Calculated properties

r2SCAN run on Rb3ReO5 (P212121) finished: ΔE_f = -1.91 eV per atom
r2SCAN run on hexagonal CoBe2 (#189) finished: ΔE_f = -0.04 eV per atom
r²SCAN+U run on double perovskite Ba2ZnMoO6 finished: ΔE_f = -2.57 eV per atom
r2SCAN run on orthorhombic SmPN2 (#59) finished: ΔE_f = -1.15 eV per atom
r²SCAN+rVV10 run on monoclinic tungsten diarsenide (WAs2) (#12) finished: ΔE_f = -0.09 eV per atom
r²SCAN+rVV10 run on rhombohedral LiIn2GeAs (#160) finished: ΔE_f = -0.32 eV per atom
r2SCAN run on tetragonal MgScZr2N4 (#119) finished: ΔE_f = -1.86 eV per atom
r2SCAN run on cubic Ca4AuTe3 (#221) finished: ΔE_f = -1.51 eV per atom